Computed values

α-cristobalite SiO2(101) with 4.9 single silanols per nm², band of the O-H stretch of weakly hydrogen-bonded OH bonded to Si (the higher in wavenumber of 2 such; 2 modes per cell) at the reacting site before the step Sn-O-H* + HfCl4 → Sn-O-HfCl3* + HCl (earlier: SnCl4 binds at O-H and loses Cl as HCl, then H2O replaces the grafted group's Cl with OH, releasing HCl (three times)), 1.6 nm² cell
functional: rev-vdW-DF2
remark: such values missed their lab check in r2SCAN+rVV10
intensity-weighted average harmonic wavenumber: 3623 1/cm